First-principles data

* trimethyl(pyrrolidino)silane adsorbed on amorphous SiO2 with 4.1 OH per nm², coverage 0.69 per nm², reacted: SiC7H18N (with H from the surface, unbound): RPBE-D3//r2SCAN+rVV10 (remark: the same calculation in r2SCAN+rVV10 missed its lab check; one small patch, and a learned potential made the glass; the surface is metastable, as it has a lower form; other products may be lower) reactive adsorption energy from the gas (negative if exothermic) -1.24 eV
* AlMe2Cl adsorbed on Si(100)-(2×1), with one F on each dimer atom, coverage 0.85 per nm², reacted: split into AlCH3FCl (with F from the surface, on F) and CH3 (on Si), 1 Al-C bond opened: ωB97M-V//r2SCAN+rVV10 (remark: not checked against measurements; counts from the monomer, though the vapour can be largely dimers; other products may be lower) reactive adsorption energy from the gas (negative if exothermic) -2.38 eV